DFT results

ordered Rb1.5Na0.5MnCl4 [P-3m1] / r2SCAN+U+rVV10 shifted to the HSE06 gap / long-wavelength refractive index 1.62 / ion-clamped dielectric constant 2.61 / n at 589 nm 1.64 / zero-frequency electronic birefringence Δn(0) 0.032 / birefringence Δn at 589 nm 0.034 / V_d 44
AlMoO(PO4)2 [P4/ncc] / r2SCAN+U / ratio of bulk modulus to shear modulus 0.94 / v_l 4.97 km/s / sound velocity v_T (shear mode) 3.29 km/s / mean acoustic wave velocity 3.60 km/s / T_Debye 456 K / minimum lattice contribution to the thermal conductivity 1.2 W m⁻¹ K⁻¹
BaAg2GaAl [Imm2] / DFT (r2SCAN) / interband imaginary permittivity ε″ at 0.5 eV 18 / interband imaginary permittivity ε″ at 0.75 eV 26 / interband imaginary permittivity ε″ at 1 eV 30 / interband imaginary permittivity ε″ at 1.25 eV 26 / interband imaginary permittivity ε″ at 1.5 eV 30 / interband imaginary permittivity ε″ at 2 eV 18
Mn3S4 [P-1] / r2SCAN shifted to the HSE06 gap / long-wavelength refractive index 3.44 / ion-clamped dielectric constant 11.9 / n at 589 nm 2.85 / zero-frequency electronic birefringence Δn(0) 0.919 / birefringence Δn at 589 nm 0.462 / photon energy at which the direct absorption coefficient reaches 1 μm⁻¹ 1.21 eV